Computed values

[r2SCAN meta-GGA] orthorhombic Pd6GeBi2 [Immm]: Bi NQCC (absolute value) = 277 MHz, Bi NQR frequency ν_NQR (highest line) = 42.6 MHz